clean β-Si3N4(0001) surface, O atom (bonded to C, and to Si of the surface; one of 2 alike) of intact adsorbed CO2, surface coverage 0.67 nm⁻² / r2SCAN on r2SCAN+rVV10 geometries (remark: the surface is metastable, as it has a lower form) / ground-state partial charge on O from Bader analysis: -1.28 e / Bader charge on O in the core-hole state, including the charge of the hole: -0.74 e / core-hole-induced increase in the adsorbate's Bader electron count (overestimates CT): 0.43 / spread of initial-state O 1s binding-energy shifts over like sites (maximum minus minimum): 0.08 eV
CH2 substituting for N in freestanding monolayer h-BN / HSE06 (remark: the same atoms are lower as another defect; such values missed their lab check) / (1+/0) donor level above the valence band: 2.58 eV / (+1/0) charge transition level relative to the vacuum level: -3.99 eV / (0/1-) acceptor level above the valence band: 2.69 eV / (0/-1) charge transition level relative to the vacuum level: -3.88 eV